First-principles data

- Ru(0001) bearing a full H adlayer in fcc hollows versus amorphous SiO2 with 4.1 OH per nm², initial uptake of methoxo(methyl)bis(methylcyclopentadienyl)hafnium with no inhibitor, precursor partial pressure 10 Pa: transition-state theory on optB88-vdW//r²SCAN+rVV10 (no better than guessing on published processes) (remark: r2SCAN+rVV10 missed its lab check on sticking probabilities; first steps on ideal surfaces, not a film's selectivity; one patch of a glass that a learned potential made; the limits are for a further step that takes 1 s or no time; the reference surface relaxed to a lower form; the slab has a lower form; this approach missed its lab check on selectivity; uptake on H-covered Ru may be too high) lower bound on log10[r(H/Ru)/r(SiO2)] at 150 °C -13.9, lower bound on log10[r(H/Ru)/r(SiO2)] at 250 °C -12.4, lower bound on log10[r(H/Ru)/r(SiO2)] at 350 °C -11.2, upper limit of the decimal logarithm of the uptake rate on Ru covered with H relative to that on SiO2 at 150 °C -5.1, upper limit of the decimal logarithm of the uptake rate on Ru covered with H relative to that on SiO2 at 250 °C -5.3, upper limit of the decimal logarithm of the uptake rate on Ru covered with H relative to that on SiO2 at 350 °C -5.3